{"formula": "AgInSe₂ (AISe)", "sg": "Fd3̄m, #227", "xc": "DFT-r2SCAN", "computed energy gap [eV]": 0.00, "observed": "AgInSe2 (I-42d): band gap 1.18 eV"}
{"formula": "CoMnSi₂", "sg": "P2₁, #4", "xc": "DFT-PBEsol", "density of electronic states g(E) within roughly 0.2 eV on either side of the Fermi level [states/eV per atom]": 0.764}
{"formula": "MnZnGe", "sg": "P4/nmm, #129", "xc": "PET-OMat-S (machine-learned potential)", "remark": "not the ground state", "K0 [GPa]": 107}
{"formula": "PF3", "sg": "P63", "xc": "HSE06+D3(BJ)", "computed energy gap [eV]": 7.33}
{"formula": "W₃NbSe₆Te₂", "sg": "P6̄m2, #187", "case": "under uniaxial strain of -1.6% in the [11̄00] direction", "xc": "r2SCAN+D3(BJ)", "mean strain normal to the load axis [%]": 0.576}
{"formula": "P₄Se₂S₃", "sg": "C2/c, #15", "xc": "PBEsol+D3", "remark": "doubtful: it includes the strain energy of another functional's geometry", "E_f [eV per atom]": -0.06}
{"formula": "Zn3Hg3Se5Te", "sg": "C2/m", "xc": "DFT-r2SCAN", "D_calc [g/cm3]": 7.944, "⟨dNN⟩ [angstrom]": 2.608, "cell parameter a [angstrom]": 12.96, "lattice parameter b [angstrom]": 5.592, "cell parameter along the c axis [angstrom]": 8.067, "cell angle beta (conventional cell) [°]": 109.3}
{"formula": "Li2CdSn", "sg": "Fm-3m", "case": "on the lattice of Li2CdGe", "xc": "DFT-PBEsol", "C44 [GPa]": 60.69, "Voigt-Reuss-Hill Poisson ratio ν_VRH": 0.297}
{"formula": "TaCo", "sg": "R-3m", "xc": "vdW-DF-C09", "magnetic moment per atom [Bohr magnetons per atom]": 0.36}
{"formula": "C₁₂H₂₄N₂S₂", "sg": "P1̄, #2", "case": "P = 4.5 GPa", "xc": "r2SCAN+D3(BJ)", "cell volume per atom [A^3/atom]": 7.1}
{"formula": "Ti2Co2SiGe", "sg": "Pmc21", "case": "Pmc21 order with 25% unlike pairs", "xc": "DFT-PBEsol", "E_f [eV per atom]": -0.79}
{"formula": "AlIn₂N₃", "sg": "P3m1, #156", "xc": "DFT-PBEsol", "electron effective mass m* [m0]": 0.07}